Within r²SCAN, monoclinic barium copper tin sulfide (BaCu2SnS4) (C2) is found to have a distance to the next valence band of 0.03 eV.

Within r²SCAN+rVV10, orthorhombic C7H6Cl2OS (P2_12_12_1) is found to have a quadrupole coupling size (S) of 31.5 MHz and a highest NQR line (S) of 15.8 MHz.

Within r²SCAN, La3CuN (Pnma) is found to have a plasma frequency of 2.34 eV, a rms Fermi velocity of 2.93 ×10⁵ m/s, a resistivity times mean free path of 28.2 ×10⁻¹⁶ Ω m², a lowest plasma frequency of 1.99 eV, a highest plasma frequency of 2.73 eV and a resistivity times mean free path along best axis of 22.7 ×10⁻¹⁶ Ω m².

Within r²SCAN, triclinic zinc gallium vanadium oxide (Zn2GaV3O11) (P-1) is found to have an energy of formation of -2.27 eV per atom.

Within r²SCAN+rVV10, monoclinic thallium indium selenide (TlIn5Se7) (P2_1/m) is found to have a mean Bader charge (Tl) of 0.60 e, a mean Bader charge (In) of 1.08 e and a mean Bader charge (Se) of -0.86 e.

monoclinic Ca2N2O11Ti6 (Cm) was studied in r²SCAN shifted to the HSE06 gap, where its refractive index at 589 nm (at 26° from c) equals 2.24, its refractive index at 589 nm (along b) equals 2.31 and its refractive index at 589 nm (at 36° from a) equals 2.47.

Within r²SCAN, Ni6AuZn5 (P2/m) is found to have a width of hyperbolic range of 0.00 eV and a mean interband ε2 from 800 to 2500 nm of 31.

rhombohedral ordered Ba0.25Sr0.75Pt2 (R3m) was studied in r²SCAN, where its states at the Fermi level per eV per atom of its element (Ba 5d) equals 0.36, its states at the Fermi level per eV per atom of its element (Sr 4d) equals 0.25 and its states at the Fermi level per eV per atom of its element (Pt 5d) equals 0.51.

orthorhombic V-Mo-Ir-Pt compound VMoIrPt (Pmmm) was studied in r²SCAN, where its colour CIELAB (L*) equals 84, its colour CIELAB (a*) equals 0.00, its colour CIELAB (b*) equals 1 and its colour CIELAB (C*) equals 1.

Within r²SCAN, tetragonal Au-In compound Au3In (I4/mmm) is found to have a unscreened plasma energy of free electrons of 8.19 eV, a least unscreened plasma energy over polarisations of 7.56 eV, a plasmonic quality −ε1/ε2 at 633 nm of 1.4, a sunlight absorbed by an opaque piece of 21 %, a daylight through a 10 nm film of 30 % and a width of hyperbolic range of 0.00 eV.

Within r²SCAN, tetragonal calcium scandium platinum germanide (Ca2ScPt3Ge4) (P-4m2) is found to have a shear modulus of 29.3 GPa, a Young's modulus of 80.4 GPa, a Poisson ratio of 0.37, a density of 8.50 g/cm³, a hydrostatic bulk modulus of 102 GPa and a universal anisotropy index of 0.33.

Ca2Ir2ZnIn3 (Cm) was studied in r²SCAN, where its permittivity at 633 nm (ε1) equals -3.9 and its permittivity at 633 nm (ε2) equals 17.

Within r²SCAN, Ba2LaF8 (Immm) is found to have a reflectance (450 nm) of 3 %, a reflectance (550 nm) of 3 %, a reflectance (633 nm) of 4 % and a reflectance (650 nm) of 5 %.

AgBi2O4 (P4/ncc) was studied in r²SCAN, where its energy above hull equals 20 meV/atom, its cohesive energy equals 3.64 eV/atom, its density equals 8.29 g/cm³ and its formation energy with spin-orbit coupling equals -0.840 eV/atom.

Within r²SCAN+rVV10, trigonal ordered Rb0.5K0.5ZnSb (P-3m1) is found to have an electron density of states mass of 0.15 m_e, an effective density of conduction states at 300 K of 1.5e+18 per cm³, a distance to the next conduction band of 0.04 eV, a hole mass of 0.34 m_e, a hole density of states mass of 0.92 m_e and an effective density of valence states at 300 K of 2.2e+19 per cm³.

NaLaGa4 (P-6m2) was studied in r²SCAN, where its electrons per atom (filled shells, Ga 4p) equals 2.1 and its band centre from the Fermi level (filled shells, Ga 4p) equals -2.88 eV.